Calculated properties

Q: What does r2SCAN meta-GGA give for Sr2NiZnN (P4/mmm)?
A: The normalized volume derivative of the magnetic moment, (V/M)(dM/dV) is 1.21 and the K is 58.4 GPa.

Task: estimate the r2SCAN meta-GGA result for VAgAu4 (Pmmm).
Answer: normalized volume derivative of the magnetic moment, (V/M)(dM/dV) 0.80 and K 134 GPa